DFT results

According to Boltzmann equation in r2SCAN+rVV10, Cd$_2$GeSe$_4$ in #121 has an off-diagonal share of the lattice thermal conductivity at 300 K from r2SCAN Boltzmann transport of 2.48 %, a κ$_L$,max/κ$_L$,min at 300 K (r2SCAN, BTE) of 1.51, a lattice contribution to the thermal conductivity along the least conducting axis at 300 K, calculated by solving the BTE with the r²SCAN functional of 2.35 W/mK, a mean fractional phonon linewidth at T = 300 K from r²SCAN Boltzmann transport calculations of 2.04 % and a r²SCAN+rVV10 κ$_l$,avg at T = 300 K of 2.75 W/mK.
According to Boltzmann equation in r2SCAN, BaNb$_2$O$_3$(AsO$_4$)$_2$ in #167 has an off-diagonal share of the lattice thermal conductivity at 300 K from r2SCAN Boltzmann transport of 46.42 %, a lattice thermal conductivity anisotropy κ$_{max}$/κ$_{min}$ at 300 K (r2SCAN) of 1.29, a κ$_{lat}$ along the lowest-conductivity axis (T = 300 K, r²SCAN) of 1.05 W/mK, a mode-averaged phonon linewidth normalized by frequency at 300 K with the r2SCAN meta-GGA of 5.4 % and a lattice thermal conductivity (κ$_{xx}$ + κ$_{yy}$ + κ$_{zz}$)/3 at 300 K (r2SCAN, BTE) of 1.26 W/mK.